potassium magnesium antimonide (KMgSb) (P4/nmm, No. 129), -4.5% biaxial strain in (001), no Poisson relaxation by rSCAN -> CBM effective mass 0.35 m₀
β-quartz SiO2 by DFT (PBEsol) -> lattice parameter along the a axis 5.083 Å, lattice parameter c 5.562 Å, density 2.405 g/cm³, mean nearest-neighbor separation 1.616 Å [experiment: a = 5.02, c = 5.48 Å (β-quartz), density 2.53 g/cm³ (β-quartz)]